Task: estimate the r2SCAN result for B at the coincidence interface of Cu(111) with N-terminated WC-type TaN(0001) (most stable interstitial site, one solute atom per 0.66 nm², matched at 4:3 surface cells, rotated by 30°, TaN strained by -0.6% and -0.6%) (remark: not checked against measurements; an idealized interface, with no sites tried inside the TaN).
Answer: solute segregation energy, referenced to an interstitial site in bulk Cu (negative values favour segregation) -1.22 eV